First-principles data

HSE06 hybrid DFT predicts that CuAu-ordered InAlAs2 in P-4m2 has a formation enthalpy of -0.47 eV atom⁻¹.

r2SCAN+rVV10 gives MgC20N2F28 in P-1, triclinic a formation enthalpy of -1.22 eV atom⁻¹.

r2SCAN+rVV10 gives ThZn2 in P6/mmm, hexagonal a formation enthalpy of -0.29 eV atom⁻¹.

r2SCAN meta-GGA predicts that TmFeAl in Amm2, orthorhombic has a formation enthalpy of -0.33 eV atom⁻¹.

r2SCAN meta-GGA predicts that Pd2CdIn2 in P-3m1, trigonal has a formation enthalpy of -0.50 eV atom⁻¹.

r2SCAN meta-GGA gives Sr3MgSn3 in Pmmn, orthorhombic a formation enthalpy of -0.73 eV atom⁻¹.

r2SCAN meta-GGA gives Sc2PtSi3 in Fmmm, orthorhombic a formation enthalpy of -0.92 eV atom⁻¹.

r2SCAN meta-GGA predicts that Hf3InN in Cmcm, orthorhombic has a formation enthalpy of -0.96 eV atom⁻¹.

r2SCAN meta-GGA predicts that Nb2VO6 in P42/mnm, tetragonal has a formation enthalpy of -2.82 eV atom⁻¹.

r2SCAN+rVV10 gives HfBeBi in Cmcm, orthorhombic a formation enthalpy of -0.29 eV atom⁻¹.

r2SCAN+rVV10 gives Ba2InGaO5 in Imma, orthorhombic a formation enthalpy of -2.53 eV atom⁻¹.

r2SCAN meta-GGA predicts that Sr2InRuO6 in P21/c has a formation enthalpy of -2.22 eV atom⁻¹.

r2SCAN meta-GGA gives Ho3ScO6 in R-3 a formation enthalpy of -3.92 eV atom⁻¹.

r2SCAN meta-GGA predicts that Nd2NCl2F in Ibam, orthorhombic has a formation enthalpy of -2.83 eV atom⁻¹.

r2SCANh gives Sr8PbCu7F32 in Immm, orthorhombic a formation enthalpy of -3.14 eV atom⁻¹.

r2SCAN meta-GGA predicts that CuAu-I GaAlAs2 has a formation enthalpy of -0.54 eV atom⁻¹.

r2SCAN meta-GGA gives W2O3(PO4)2 in Pnma, orthorhombic a formation enthalpy of -2.31 eV atom⁻¹.

r2SCAN meta-GGA gives Ag2ZnIn2S5 in Cm, monoclinic a formation enthalpy of -0.64 eV atom⁻¹.

r2SCAN+rVV10 gives Sc5Sb2Te in Pnma, orthorhombic a formation enthalpy of -1.02 eV atom⁻¹.

HSE06 hybrid DFT gives Sr5Ti2N6 in P-1 a formation enthalpy of -1.13 eV atom⁻¹.

r2SCAN meta-GGA gives La3Ni3Cu in Cmcm, orthorhombic a formation enthalpy of -0.25 eV atom⁻¹.

r2SCANh gives Ca7Ag16ZnSe16 in Cm (no spin) a formation enthalpy of -0.94 eV atom⁻¹.

r2SCAN+rVV10 predicts that In3Se2S2 in C2/m, monoclinic has a formation enthalpy of -0.68 eV atom⁻¹.

r2SCAN+rVV10 predicts that half-Heusler ScPtSb in F-43m, cubic has a formation enthalpy of -1.29 eV atom⁻¹.

r2SCAN meta-GGA predicts that Zn4Al in R-3m, rhombohedral has a formation enthalpy of 0.03 eV atom⁻¹.

r2SCAN meta-GGA gives Ti6CN in P-31c, trigonal a formation enthalpy of -0.78 eV atom⁻¹.

r2SCAN meta-GGA predicts that ScMgMo in P4/nmm, tetragonal has a formation enthalpy of -0.03 eV atom⁻¹.

r2SCAN+rVV10 gives KCuSc2Se4 in Cmcm a formation enthalpy of -1.59 eV atom⁻¹.

r2SCAN+U gives NiTi5Nb18O36 in P3 a formation enthalpy of -2.75 eV atom⁻¹.

HSE06 hybrid DFT gives BiCuW2O8 in P-1, triclinic a formation enthalpy of -1.72 eV atom⁻¹.

r2SCAN+rVV10 gives MgC2 in P42/mnm, tetragonal a formation enthalpy of 0.31 eV atom⁻¹. Experiment gives it a formation enthalpy of 21 kcal/mol (298 K).

r2SCAN+U gives Mg3InV16O36 in I4 a formation enthalpy of -2.46 eV atom⁻¹.